Calculated properties

We ran r²SCAN on WSi2 [I4/mmm] (C11b structure, under a constant hydrostatic pressure of 8 GPa, in tension along [001], other stresses relaxed, stress and strain counted from the hydrostatic state) (remark: not checked against measurements; in r2SCAN an instability sets in before the peak) and found that its tensile σ_ideal (first true-stress peak) is 45.9 GPa and its engineering tensile strain at peak stress is 17.5 %.
We ran GGA-PBEsol on interstitial B at the Σ3 (111)[1-10] symmetric tilt grain boundary in bcc W (one B atom per 0.17 nm² of boundary, pulled along its normal at 0 K with the lateral lattice held, 30-site bicrystal 4.5 Å across at its narrowest with boundaries 14 Å apart) (remark: not checked against measurements; usually a few % past an instability) and found that its highest normal stress reached in ideal tensile deformation is 44.2 GPa.
We ran HSE06 on r2SCAN geometries on boron arsenide [F-43m] (under uniaxial tension along [110], all other stress components relaxed) (remark: the same calculation in r2SCAN missed its lab check) and found that its ideal strength in tension, estimated at the strain where the r2SCAN stress peaks is 38.1 GPa.
When LN [R3c] (LiNbO3-type phase, stretched in the [10-10] direction under uniaxial stress conditions) is calculated with r²SCAN (remark: this method missed its lab check; the functionals may not fail in the same way), the tensile σ_ideal (first true-stress peak) is 9.91 GPa and the ideal strength normalized by Young's modulus is 0.056.
We ran RPBE on indium(III) phosphide [F-43m] (under uniaxial tension along [221], all other stress components relaxed) (remark: the same calculation in r2SCAN missed its lab check) and found that its tensile σ_ideal (first true-stress peak) is 9.34 GPa.
We ran HSE06 on r2SCAN geometries on a periodically ordered alloy containing 1 Si_Ge per 2 Ge lattice sites in germanium [Fd-3m] (electrically neutral F-43m cell of GeSi, tensile test along [111], fully relaxed apart from the imposed strain) (remark: not checked against measurements; earlier instabilities weren't tested) and found that its ideal strength in tension, estimated at the strain where the r2SCAN stress peaks is 18.9 GPa.
When a periodically ordered alloy containing 1 Be_Ga per 8 Ga lattice sites in gallium(III) nitride [P6_3mc] (wurtzite, charge-neutral Ga7BeN8 supercell, space group P3m1, uniaxial tension along [0001], other stress components relaxed) is calculated with GGA-PBEsol (remark: not checked against measurements; earlier instabilities weren't tested), the tensile σ_ideal (first true-stress peak) is 27.7 GPa, the engineering tensile strain at peak stress is 10.3 % and the relative change in theoretical tensile strength σ_th vs. the pure host is -17.5 %.
We ran GGA-PBEsol on Cu [Fm-3m] (in tension along [110], other stresses relaxed) (remark: the same calculation in r2SCAN missed its lab check) and found that its tensile σ_ideal (first true-stress peak) is 5.66 GPa.
We ran RPBE on tantalum metal [Im-3m] (under uniaxial tension along [221], all other stress components relaxed) (remark: the same calculation in r2SCAN missed its lab check; in r2SCAN an instability sets in before the peak) and found that its tensile σ_ideal (first true-stress peak) is 24.3 GPa.
When an ordered alloy with C on 1 of 16 Si sites in Si [Fd-3m] (neutral Si15C cell of symmetry F-43m, in tension along [111], other stresses relaxed) is calculated with GGA-PBEsol (remark: not checked against measurements; the structure may change to another form before the highest stress; earlier instabilities weren't tested), the tensile σ_ideal (first true-stress peak) is 16.6 GPa, the engineering tensile strain at peak stress is 17.5 % and the relative change in theoretical tensile strength σ_th vs. the pure host is -17.7 %.
We ran GGA-PBEsol on the Σ = 9 (114) symmetric tilt boundary about [1-10] in bcc molybdenum decorated with interstitial oxygen (36-site bicrystal (narrowest width 4.5 Å, GBs 14 Å apart) with one O per 0.21 nm² of GB, stretched normal to the GB plane at 0 K with the lateral cell vectors frozen) (remark: not checked against measurements; usually a few % past an instability) and found that its highest normal stress reached in ideal tensile deformation is 24.1 GPa.
We ran HSE06 on r2SCAN geometries on silicon carbide [P6_3mc] (4H phase, stretched in the [2-1-10] direction, transverse and shear stresses relaxed) (remark: the same calculation in r2SCAN missed its lab check) and found that its ideal strength in tension, estimated at the strain where the r2SCAN stress peaks is 62.1 GPa.
When AlN [P63mc] (wurtzite structure, in tension along [10-11], other stresses relaxed) is calculated with HSE06 on r2SCAN geometries (remark: the same calculation in r2SCAN missed its lab check), the ideal strength in tension, estimated at the strain where the r2SCAN stress peaks is 46.6 GPa.
We ran RPBE on boron nitride [F-43m] (under uniaxial tension along [100], all other stress components relaxed) (remark: the same calculation in r2SCAN missed its lab check; in r2SCAN an instability sets in before the peak) and found that its tensile σ_ideal (first true-stress peak) is 172.3 GPa.
We ran RPBE on a periodically ordered alloy containing 1 Al_Ga per 4 Ga lattice sites in gallium(III) arsenide [F-43m] (electrically neutral P-43m cell of Ga3AlAs4, tensile test along [111], fully relaxed apart from the imposed strain) (remark: not checked against measurements; earlier instabilities weren't tested) and found that its tensile σ_ideal (first true-stress peak) is 9.94 GPa, its engineering tensile strain at peak stress is 14.2 % and its relative change in theoretical tensile strength σ_th vs. the pure host is 3.9 %.
We ran r²SCAN on metallic rhodium [Fm-3m] (relaxed [111] tensile loading at a fixed hydrostatic pressure of −2 GPa, stress and strain measured from equilibrium at that pressure) (remark: not checked against measurements; run without spin, though a magnetic state lies lower at the highest stress; in r2SCAN an instability sets in before the peak) and found that its tensile σ_ideal (first true-stress peak) is 38.0 GPa and its engineering tensile strain at peak stress is 20 %.